Computed values

With DFT (r2SCAN), we obtain for a complex of Mg replacing Si and a C vacancy defect in 4H-silicon carbide (most stable geometry for each charge state) (remark: not checked against measurements) a lowest principal value of the elastic dipole (positive if it expands the crystal) (charge -1, Fermi level at the valence band top) of -0.8 eV, a middle principal value of the elastic dipole (positive if it expands the crystal) (charge -1, Fermi level at the valence band top) of 2.7 eV and a highest principal value of the elastic dipole (positive if it expands the crystal) (charge -1, Fermi level at the valence band top) of 17.1 eV.
With DFT-PBEsol, we obtain for the Ag interstitial in rhombohedral lanthanum aluminate in R-3c, No. 167 (minimum-energy geometry along the jump path) (remark: rough, as the host's stress is far from linear; the supercell may bias an open shell's anisotropy; depends on the cell's size; not checked against measurements) a lowest principal value of the elastic dipole (positive if it expands the crystal) (charge +2, Fermi level at the valence band top) of 21.4 eV, a middle principal value of the elastic dipole (positive if it expands the crystal) (charge +2, Fermi level at the valence band top) of 26.0 eV and a highest principal value of the elastic dipole (positive if it expands the crystal) (charge +2, Fermi level at the valence band top) of 39.2 eV.
With DFT-PBEsol, we obtain for the Ca interstitial in sinoite (disilicon dinitride oxide) (minimum-energy geometry along the jump path) (remark: not checked against measurements) a lowest principal value of the elastic dipole (positive if it expands the crystal) (charge +2, Fermi level at the valence band top) of -4.5 eV, a middle principal value of the elastic dipole (positive if it expands the crystal) (charge +2, Fermi level at the valence band top) of -2.4 eV and a highest principal value of the elastic dipole (positive if it expands the crystal) (charge +2, Fermi level at the valence band top) of 3.2 eV.
Calculations on a complex of Ga replacing In and Mo replacing In in bixbyite indium oxide in Ia-3, No. 206 (most stable geometry for each charge state) with DD-r2SCAN (remark: the supercell may bias an open shell's anisotropy; not checked against measurements) yield a lowest principal value of the elastic dipole (positive if it expands the crystal) (charge +2, Fermi level at the valence band top) of -13.7 eV, a middle principal value of the elastic dipole (positive if it expands the crystal) (charge +2, Fermi level at the valence band top) of -12.5 eV and a highest principal value of the elastic dipole (positive if it expands the crystal) (charge +2, Fermi level at the valence band top) of -9.4 eV.
With DD-r2SCAN, we obtain for a complex of Si replacing Y and an O self-interstitial in bixbyite yttrium oxide (most stable geometry for each charge state) (remark: not checked against measurements) a lowest principal value of the elastic dipole (positive if it expands the crystal) (charge +1, Fermi level at the valence band top) of -8.1 eV, a middle principal value of the elastic dipole (positive if it expands the crystal) (charge +1, Fermi level at the valence band top) of -3.8 eV and a highest principal value of the elastic dipole (positive if it expands the crystal) (charge +1, Fermi level at the valence band top) of 0.3 eV.
Calculations on a complex of N replacing O and Y replacing Al in alpha-alumina in R-3c, No. 167 (most stable geometry for each charge state) with hybrid DFT (HSE06) (remark: not checked against measurements) yield a lowest principal value of the elastic dipole (positive if it expands the crystal) (charge +1, Fermi level at the valence band top) of 17.2 eV, a middle principal value of the elastic dipole (positive if it expands the crystal) (charge +1, Fermi level at the valence band top) of 25.3 eV and a highest principal value of the elastic dipole (positive if it expands the crystal) (charge +1, Fermi level at the valence band top) of 32.3 eV.
With hybrid DFT (HSE06), we obtain for a complex of N replacing O and Sn replacing Hf in monoclinic hafnium oxide (most stable geometry for each charge state) (remark: the supercell may bias an open shell's anisotropy; not checked against measurements) a lowest principal value of the elastic dipole (positive if it expands the crystal) (charge +2, Fermi level at the valence band top) of -1.1 eV, a middle principal value of the elastic dipole (positive if it expands the crystal) (charge +2, Fermi level at the valence band top) of 4.3 eV and a highest principal value of the elastic dipole (positive if it expands the crystal) (charge +2, Fermi level at the valence band top) of 10.4 eV.